DFT results

At the r2SCAN+D3(BJ) level, ordered In0.625Ga0.375Te (space group No. 139) shows a density of states within about 0.4 eV of the Fermi level of 0.391 states/eV per atom.

At the AM05 level, neutral Al_Ir (11-fold site) in Ir3Al4 (space group No. 166) (28-site supercell) shows a density of states within about 0.4 eV of the Fermi level of 0.290 states/eV per atom.

At the DFT (LDA) level, MoCu2Al6 (space group No. 164) shows a density of states within about 0.4 eV of the Fermi level of 0.429 states/eV per atom.

According to DFT-HSE06, neutral N_i in Au4InP10 (space group No. 160) (30-site supercell) has a density of states within about 0.4 eV of the Fermi level of 0.185 states/eV per atom.